First-principles data

r2SCAN gives the (110) surface plane of filled Re3B-type V3PN (film thickness 5.9 Å) a mean nearest-neighbor separation of 1.981 Å, a film thickness (nucleus to nucleus) of 5.043 Å and a shortest nearest-neighbor distance of 1.862 Å.
r2SCAN predicts that the (10-10) surface of NiSn3 (P63/m) (12.2 Å film) has a mean nearest-neighbor separation of 2.680 Å, a film thickness (nucleus to nucleus) of 11.12 Å and a shortest nearest-neighbor distance of 2.583 Å.